{"compound": "VPb2O4", "space_group": "#139", "method": "GGA-PBEsol", "N(E) within ~0.2 eV of EF [states/eV per atom]": 0.323, "spin polarization ratio near the Fermi energy [%]": 86.60, "highest spin magnetic moment among all atomic sites [μ_B]": 0.775}
{"compound": "Ir3Co2Ti3", "space_group": "#189", "system": "-3.6% strain along [0001], no Poisson relaxation", "method": "optB88-vdW", "N(E) within ~0.2 eV of EF [states/eV per atom]": 0.944}
{"compound": "Rh3Ge2", "space_group": "#164", "method": "optB88-vdW", "N(E) within ~0.2 eV of EF [states/eV per atom]": 0.303}
{"compound": "Hf3Ru2Fe", "space_group": "P4/mmm", "method": "GGA-PBEsol", "N(E) within ~0.2 eV of EF [states/eV per atom]": 0.322, "spin polarization ratio near the Fermi energy [%]": 30.02, "modulus of rigidity (Hill average) [GPa]": 94.45, "Hill-averaged Young's modulus [GPa]": 245.5, "single-crystal elastic constant C11 [GPa]": 373.2, "single-crystal elastic constant C12 [GPa]": 121.0}
{"compound": "ZrCu2Si2", "space_group": "I4/mmm", "method": "r2SCAN meta-GGA", "N(E) within ~0.2 eV of EF [states/eV per atom]": 0.245, "free-carrier plasma energy averaged over all directions [eV]": 2.946, "in-plane Drude plasma frequency [eV]": 2.969, "ωp ∥ c [eV]": 2.901, "orientationally averaged ρλ figure of merit [10⁻¹⁶ Ω m²]": 29.22, "ab-plane ρ × λ [10⁻¹⁶ Ω m²]": 30.07}
{"compound": "GaAl", "space_group": "#187", "system": "in the MgGa lattice", "method": "HSE06 hybrid DFT", "N(E) within ~0.2 eV of EF [states/eV per atom]": 0.373, "mean Fermi velocity ⟨vF⟩ [10⁵ m/s]": 17.08}
{"compound": "1T-titanium diselenide", "space_group": "#164", "system": "-2.4% uniaxial strain parallel to [1-100]", "method": "DFT-LDA", "N(E) within ~0.2 eV of EF [states/eV per atom]": 0.344, "mean Fermi velocity ⟨vF⟩ [10⁵ m/s]": 4.624, "elastic strain energy [meV atom⁻¹]": 4.207, "uniaxial stress σ (positive in tension) [GPa]": -2.742}
{"compound": "Zr3S4Te2", "space_group": "#164", "method": "HSE06 hybrid DFT", "N(E) within ~0.2 eV of EF [states/eV per atom]": 0.130}
{"compound": "Zr3Sb2", "space_group": "R-3m", "method": "r2SCAN+SOC", "N(E) within ~0.2 eV of EF [states/eV per atom]": 0.876}
{"compound": "Rh3HfTi2", "space_group": "#123", "method": "GGA-PBEsol", "N(E) within ~0.2 eV of EF [states/eV per atom]": 0.943, "modulus of rigidity (Hill average) [GPa]": 52.56, "Hill-averaged Young's modulus [GPa]": 145.2, "single-crystal elastic constant C11 [GPa]": 252.6, "single-crystal elastic constant C12 [GPa]": 175.7, "single-crystal elastic constant C13 [GPa]": 167.9}
{"compound": "Y3LuCo4", "space_group": "Cm", "system": "at 5 GPa", "method": "HSEsol", "remark": "doubtful: it relaxed to a cell whose proportions differ from the given one's by over 8%", "N(E) within ~0.2 eV of EF [states/eV per atom]": 0.384}
{"compound": "SnAg4In", "space_group": "#12", "system": "in the AuAg4Sn lattice", "method": "PBEsol+SOC", "N(E) within ~0.2 eV of EF [states/eV per atom]": 0.297}
{"compound": "Ti3In5", "space_group": "Pmmm", "method": "LDA+SOC", "N(E) within ~0.2 eV of EF [states/eV per atom]": 0.663}
{"compound": "Lu4NO3", "space_group": "Pm-3m", "system": "on the lattice of Sc4NO3", "method": "HSE12s+SOC", "N(E) within ~0.2 eV of EF [states/eV per atom]": 0.181}
{"compound": "Hf2NiGa3", "space_group": "R-3m", "method": "LDA (VWN)", "N(E) within ~0.2 eV of EF [states/eV per atom]": 0.793}
{"compound": "NiPrC2", "space_group": "#38", "method": "HSE06 hybrid DFT", "N(E) within ~0.2 eV of EF [states/eV per atom]": 0.271, "spin polarization ratio near the Fermi energy [%]": -0.56, "highest spin magnetic moment among all atomic sites [μ_B]": 1.982}